Calculated properties

Calculations on a (2 1 0)-oriented BiSbTe surface (Pnma, #62) (top layer Te, then Bi, Sb and Te) with r2SCAN+rVV10 yield a change in distance of the outermost Te atoms from the slab midplane on relaxation of -0.01 Å. Calculations on a (0 0 1)-oriented wolframite-type indium orthovanadate surface (P2/c, #13) (top layer O, then O) with r2SCAN yield a change in distance of the outermost O atoms from the slab midplane on relaxation of -0.03 Å. With r2SCAN, we obtain for a (1 0 -1)-oriented double perovskite CaIrO6Sr2 surface (top layer O, then O) a change in distance of the outermost O atoms from the slab midplane on relaxation of -0.25 Å. Calculations on a (1 1 2)-oriented Ca2Ge4PdPt3 surface (P-4m2, #115) (top layer PtGe, then Ca2PdPtGe2) with r2SCAN yield a change in distance of the outermost Pt atoms from the slab midplane on relaxation of -0.38 Å and a change in distance of the outermost Ge atoms from the slab midplane on relaxation of -0.09 Å.